ordered CdS0.5Se0.25Te0.25 (space group P-4m2, #115)
functional: r²SCAN+D3(BJ)-ATM
E_form: -0.72 eV atom⁻¹